First-principles data

V6AlGe in #200, (100) facet
functional: DFT-r2SCAN
surface energy: 2.21 J/m²